[HSE06 (partly with r2SCAN force constants) + T-matrix and Boltzmann transport] 4H-SiC, substitutional Ni impurity at the C site, 4H polytype, quasi-cubic (k) C site, neutral, averaged over directions (remark: the same calculation in r2SCAN missed its lab check; rough, as it's largely extrapolated to long waves; from a small supercell, whose images affect the defect strongly): κph (T = 300 K, n_def = 1 × 10²¹ cm⁻³) = 36.9 W/m·K
[HSE06 (partly with r2SCAN force constants) + T-matrix and Boltzmann transport] α-Al2O3 [R-3c], P on Al's site, charge -2, P relaxed off the site, no free-carrier scattering, 1e20 defects/cm³, averaged over directions (remark: the same calculation in r2SCAN missed its lab check on dopants that give free carriers; the defect's scattering is probably a little low): LTC at room temperature with a 20 nm boundary MFP = 9.54 W/m·K, LTC at room temperature with a 100 nm boundary MFP = 14.3 W/m·K, LTC at room temperature with a 1000 nm boundary MFP = 20.6 W/m·K
[PBEsol (partly with r2SCAN force constants) + T-matrix and Boltzmann transport] beta-Ga2O3, gallium monovacancy (V_Ga), tetrahedral Ga site, charge -3, no free-carrier scattering, averaged over directions (remark: the same calculation in r2SCAN missed its lab check on dopants that give free carriers; the defect's scattering is probably a little low; the change in the bonds probably reaches beyond the atoms calculated; a lower structure may have been missed; this charge state may not be the stable one): 300 K lattice thermal conductivity at a defect density of 1E17 cm-3 = 17.0 W/m·K, lattice thermal conductivity at room temperature for a defect concentration of 1 × 10¹⁸ cm⁻³ = 16.9 W/m·K, lattice thermal conductivity at room temperature for a defect concentration of 1 × 10¹⁹ cm⁻³ = 16.2 W/m·K, lattice thermal conductivity (LTC) with 1 × 10^20 defects/cm^3 at room temperature = 12.3 W/m·K, κph (T = 300 K, n_def = 1 × 10²¹ cm⁻³) = 5.80 W/m·K
[PBEsol (partly with r2SCAN force constants) + T-matrix and Boltzmann transport] wurtzite AlN [P63mc], V on Al's site, charge +2, no free-carrier scattering, 1e20 defects/cm³, averaged over directions (remark: the same calculation in r2SCAN missed its lab check on dopants that give free carriers; the defect's scattering is probably a little low): LTC at room temperature with a 20 nm boundary MFP = 28.7 W/m·K, LTC at room temperature with a 100 nm boundary MFP = 64.2 W/m·K, LTC at room temperature with a 1000 nm boundary MFP = 122 W/m·K